pristine (110) surface of rutile GeO2, ordered monolayer of the thiol C6H6S (R-SH → RS* + H*, R = phenyl, H* on a surface anion), 3.74 molecules per nm², 2 per cell
functional: rev-vdW-DF2
remark: sensitive to the slab's thickness
avg. no. of bonds to substrate: 1 per molecule
mean S_ads–Ge_surf bond length: 2.38 angstrom